DFT results

With HSE06, we obtain for YPt$_{2}$Sn [P6$_{3}$/mmc] (remark: doubtful: it includes the strain energy of another functional's geometry) a formation enthalpy of -1.19 eV atom⁻¹.

Calculations on AuRhGeS4 [Imma] with MACE-MPA-0 (machine-learned potential) yield a formation enthalpy of -0.27 eV atom⁻¹.